DFT results

Within MPB, on r²SCAN with the gap of HSE06, MgTe (F-43m) is found to have a shortest wavelength with anomalous dispersion in a waveguide of 802 nm.
tetragonal CoPt₂ (I4₁/amd, no. 141) was studied in r²SCAN, where its atomic volume equals 14.2 A^3/atom.